Computed values

## polar orthorhombic (Pca21) HfO2 with Gd on 12.5% of the cation sites and compensating vacancies on 3.12% of the O sites, coherently strained (111) film, 0% biaxial, disorder represented by one Hf28Gd4O62 quasirandom cell, single ferroelectric domain, 1-axis long, 3-axis parallel to the fluorite-referenced polarization
r2SCAN results
remark: not checked against measurements
d33,f along the film normal: -1.00 pm/V

## polar orthorhombic Hf0.75Zr0.25O2 (space group 29) with a cation-site Ge fraction of 6.25%, σ = 0, Hf23Zr7Ge2O64 SQS (one configuration), monodomain, direction 1 = longest axis, direction 3 = +P defined from the fluorite structure
r2SCAN+rVV10 results
remark: not checked against measurements
effective piezoelectric coefficient d33,f of a clamped film along c: -4.46 pm/V

## polar orthorhombic (Pca21) HfO2 with La on 6.25% of the cation sites and compensating vacancies on 1.56% of the O sites, coherently strained (001) film, 0% biaxial, disorder represented by one Hf30La2O63 quasirandom cell, single ferroelectric domain, 1-axis long, 3-axis parallel to the fluorite-referenced polarization
r2SCAN+rVV10 results
remark: not checked against measurements
d33,f along the film normal: -3.92 pm/V

## wurtzite-structure ZnO with 25% of its cation sites occupied by Ca, (0001) film, +3% biaxial strain, one Zn36Ca12O48 SQS, single-domain
r2SCAN+rVV10 results
remark: this method missed its lab check
d33,f along the film normal: 18.06 pm/V

## polar orthorhombic HfO2 (space group Pca2_1) with 6.25% of the cations replaced by La and 6.25% by V, σ = 0, Hf28La2V2O64 SQS (one configuration), monodomain, direction 1 = longest axis, direction 3 = +P defined from the fluorite structure
HSE06 results
remark: not checked against measurements; functionals disagree widely
effective piezoelectric coefficient d33,f of a clamped film along c: -2.04 pm/V

## polar orthorhombic ZrO2 (space group Pca2_1) with 6.25% of the cations replaced by Ge and 6.25% by Sn, σ = 0, Zr28Ge2Sn2O64 SQS (one configuration), monodomain, direction 1 = longest axis, direction 3 = +P defined from the fluorite structure
PBEsol results
remark: not checked against measurements
effective piezoelectric coefficient d33,f of a clamped film along c: -6.67 pm/V

## polar orthorhombic Hf0.5Zr0.5O2 (space group Pca2_1) with 9.38% of the cations replaced by Sc and 9.38% by V, σ = 0, Hf13Zr13Sc3V3O64 SQS (one configuration), monodomain, direction 1 = longest axis, direction 3 = +P defined from the fluorite structure
HSE06 results
remark: not checked against measurements; functionals disagree widely
effective piezoelectric coefficient d33,f of a clamped film along c: -2.00 pm/V

## ferroelectric Pca21-phase Hf0.5Zr0.5O2 with uncompensated V_O (3.12% of O sites), coherently strained (001) film, -2% biaxial, disorder represented by one Hf16Zr16O62 quasirandom cell, single ferroelectric domain, 1-axis long, 3-axis parallel to the fluorite-referenced polarization
PBEsol results
remark: not checked against measurements
d33,f along the film normal: -3.21 pm/V

## polar orthorhombic (Pca21) HfO2 with N on 3.12% of the anion sites and compensating vacancies on 1.56% of the O sites, (001) film at 0% biaxial strain, Hf32O61N2 cell, single domain, axis 1 the long one and 3 along the polarization as counted from fluorite
PBEsol results
remark: not checked against measurements
d33,f along the film normal: -2.63 pm/V